tetragonal FeNiPd2 (space group P4/mmm) was studied in PBEsol, where its bulk modulus B equals 203 GPa.
Within PBEsol, LaRuC2 (space group Cmcm) (+1.5% shear strain between [001] and [100]) is found to have a near-Fermi-level density of states (DOS, window half-width ≈ 0.2 eV) of 0.565 states/eV per atom, a strain energy of 1.282 meV per atom and a shear stress of 1.985 GPa.
Within PET-MAD-S 1.6 (machine-learned potential), monoclinic SnS (tin(II) sulfide) (space group P21/m) (under biaxial strain of +3% in the (010) plane, other dimensions fixed) is found to have a strain energy of 6.122 meV per atom and an average in-plane stress (σ_xx + σ_yy)/2 (tensile > 0) of 1.133 GPa.
cubic CoGeMnRh (space group F-43m) (uniaxially strained by +2% along [111], zero transverse strain) was studied in PBEsol, where its near-Fermi-level density of states (DOS, window half-width ≈ 0.2 eV) equals 0.281 states/eV per atom, its avg. Fermi velocity v_F equals 5.828 10⁵ m/s, its electron spin polarization in an energy window around E_F equals 88.78 %, its largest on-site spin moment equals 3.346 Bohr magnetons, its MAE (positive for easy axis) equals 0.013 meV per atom and its magnetocrystalline anisotropy energy density (positive for an easy axis) equals 0.161 MJ/m³.
Within CAM-B3LYP, Lu2S3 (space group Pnma) (on the lattice of Sb2S3) is found to have a photon energy at which the absorption coefficient reaches 10 μm⁻¹ of 5.973 eV, a R(589 nm) of 15.47 %, a n(589 nm) of 2.297, a n(193 nm) of 3.294 and an extinction coefficient κ (λ = 193 nm) of 0.445.
tetragonal AuPSr (space group I-4m2) was studied in HISS, where its single-crystal elastic constant C44 equals 28.05 GPa, its ν_VRH equals 0.290, its longitudinal sound speed in the polycrystalline material equals 3.990 km s⁻¹, its polycrystalline shear wave velocity equals 2.171 km s⁻¹ and its Debye temperature from elastic constants equals 252.8 K.
Within r2SCAN, BaMgS2 (space group Pmmn) is found to have an E_form of -2.04 eV/atom.
Within PET-OMAD-S (machine-learned potential), tetragonal MgTa8 (space group I4/mmm) is found to have a single-crystal elastic constant C44 of 55.11 GPa and a ν_VRH of 0.405.
Within PET-OMat-S (machine-learned potential), CuAsTe (space group Pbcn) is found to have a lowest Γ-point phonon frequency excluding acoustic modes (imaginary reported as negative) of 21.05 1/cm.
V3Re2Al (space group P4/mmm) was studied in r²SCAN+rVV10, where its E_form equals -0.36 eV/atom.
rhombohedral GaMgSSb (space group R3m) (lattice fixed to that of CdGaSbS) was studied in HSE06, where its average nearest-neighbor distance ⟨d_NN⟩ equals 2.501 angstrom and its average distance from the Mg site to its 4 nearest neighbors equals 2.645 angstrom.
Within PET-OMat-S (machine-learned potential), tetragonal Co5Rh4 (space group I4/mmm) (remark: without LO-TO splitting) is found to have a highest Γ-point phonon frequency of 245 1/cm.
Within SevenNet-0 (machine-learned potential), Ge7S3SeTe3 (space group R3m) is found to have an E_form of -0.15 eV/atom.
Within r²SCAN+rVV10, Ru2As3N (space group Pm) is found to have a near-Fermi-level density of states (DOS, window half-width ≈ 0.2 eV) of 0.156 states/eV per atom.
Within vdW-DF-cx, tetragonal Ni2ScTi (space group P4/mmm) is found to have a near-Fermi-level density of states (DOS, window half-width ≈ 0.2 eV) of 0.998 states/eV per atom and an avg. Fermi velocity v_F of 3.242 10⁵ m/s.
Within HSE06, trigonal Ag2Al4CuIr (space group P3m1) is found to have a near-Fermi-level density of states (DOS, window half-width ≈ 0.2 eV) of 0.180 states/eV per atom.